[HSE06@PBE] zinc-blende AlP in F-43m, +1.2% uniaxial strain along [110]: calculated smallest direct gap = 3.866 eV; vs experiment: unstrained AlP (zincblende, F-43m): smallest direct gap 3.62 eV (300 K, excitonic gap, photoluminescence)